Simulation summary

At the DFT-HSE06 level, Cs3Tl2GaO6 in C2/m (+1.5% biaxial strain in the (010) plane) shows a longest distance from Cs to its first shell of neighbours of 3.447 Å and a strain normal to the (010) plane of -1.346 %. According to DFT-HSE06, Cs3NbO4 in Imm2 (+0.75% biaxial strain in the (001) plane) has a longest distance from Cs to its first shell of neighbours of 3.154 Å and a strain normal to the (001) plane of -0.418 %.